Computed values

r2SCAN+rVV10 gives a Pb substitutional on In (Pb_In) in InGa₂ (#227) (1 out of 8) (remark: doubtful) a density of states within about 0.4 eV of the Fermi energy of 0.454 states/eV per atom.
GGA-PBEsol gives a neutral As vacancy defect (Vac_As) (next to 3 Cu) in Sr₂AgCuAs₂ (#187) (24-site supercell) (remark: doubtful) a net spin magnetisation per cell of 0.416 μB and a maximum spin magnetic moment on a single atom of 0.015 μB.